First-principles data

## H-covered Ge(111) with one adatom bound to each topmost Ge, etch step (*Ge)3GeH + I(g) → (*Ge)3Ge• + HI(g) (I• taking H), 1.25 nm² supercell
HSE06-D3(BJ)//r2SCAN+rVV10 with a ωB97M-V cluster correction results
remark: not checked against measurements; without the halogen atom's spin-orbit coupling
reaction energy (from the separated reactants to the separated products): -0.11 eV

## HfHNF* → HfNF* + H* on Hf/N-terminated HfN(100)
RPBE//rev-vdW-DF2 results
remark: this method puts whole depositions too far uphill
reaction energy (each species adsorbed separately): 0.48 eV

## the reaction Al(C2H5)F* → AlF* + C2H5* on Al-terminated D023-ZrAl3(110)
rev-vdW-DF2 results
remark: this method puts whole depositions too far uphill
reaction energy (each species adsorbed separately): 0.55 eV

## the reaction AlH(CH3)2* → AlH(CH3)* + CH3* on Al-terminated θ-CuAl2(001) precovered with 3.8 (Cp) per nm², 1.83 nm² cell
r2SCAN+rVV10//rev-vdW-DF2 results
remark: this method puts whole depositions too far uphill; the surface itself rearranges; an adsorbed state may be short-lived; the search may have missed a lower arrangement of the layer
reaction energy (each species adsorbed separately): 0.68 eV

## GeSe in the amorphous state, reaction Ge-Se + H2 → Ge-H + H-Se of one molecule with one Ge-Se bond, scissile bond of 2.4 Å chosen to give a low-energy product, attacked Ge center 4-fold coordinated by Se, departing Se 2-fold by Ge with a bond angle of 94°
PBE0-D3(BJ) on r2SCAN+rVV10 geometries results
remark: the same calculation in r2SCAN+rVV10 missed its lab check on reaction energies; a learned potential made the glass
reaction energy (from the free gas and the empty glass, negative if favourable): 0.05 eV

## the reaction cyclo[CH(SiCl)CHCHCHCH]* → cyclo[CH(Si)CHCHCHCH]* + Cl* on Sc/Si-terminated ScSi(010) (axes c < a < b)
RPBE//rev-vdW-DF2 results
remark: not checked against measurements
reaction energy (each species adsorbed separately): -1.76 eV

## SiOC(CF3)(CHC(CF3)(O))* → hfac* + Si* on the Rh(100) surface, hfac: hexafluoroacetylacetonate
r2SCAN+rVV10//rev-vdW-DF2 results
remark: not checked against measurements
reaction energy (each species adsorbed separately): -0.44 eV

## reaction Co(iPr-amd)* + H* → Co* + HiPr-amd* on Co/Si-terminated CoSi2(110), HiPr-amd: N,N'-diisopropylacetamidine, iPr-amd: N,N'-diisopropylacetamidinate
RPBE//rev-vdW-DF2 results
remark: this method puts whole depositions too far uphill
reaction energy (each species adsorbed separately): -0.08 eV

## adsorbate-free W(110), reaction Si2H6 → SiH3* + SiH3* (dissociative adsorption), surface cell area 1.13 nm²
rev-vdW-DF2//r2SCAN+rVV10 results
remark: not checked against measurements
reaction energy (from the separated reactants to the product): -4.88 eV

## θ-TaN(0001) with Ta termination, bare, etch step CCl4(g) → CCl (on 3 Ta) + 3 Cl (each on 3 Ta) (CCl4 breaking its C-Cl bond), surface unit cell of 0.89 nm²
rev-vdW-DF2//r2SCAN+rVV10 results
remark: not checked against measurements; its electronic state is in doubt; the surface is metastable, as it has a lower form
reaction energy (from the separated reactants to the product): -11.12 eV

## hydrogenated amorphous carbon (a-C:H, 36 at.% H, C96H54 cell), reaction C=C + HCl → C(Cl)-CH of one molecule with one C=C bond, at one 1.34 Å bond picked for a low transition state, with the attacked C bonded to 3 C, and the double bond's other C to 1 H and 2 C at angles of 110° and 126° to the bond
PBE0-D3(BJ) on r2SCAN+rVV10 geometries results
remark: the same calculation in r2SCAN+rVV10 missed its lab check on reaction energies; the glass is a bond-switching model
reaction energy (from the free gas and the empty glass, negative if favourable): -0.53 eV

## CHCF2* → CCF2* + H* on Ir(100)
optB88-vdW//rev-vdW-DF2 results
remark: not checked against measurements
reaction energy (each species adsorbed separately): -0.17 eV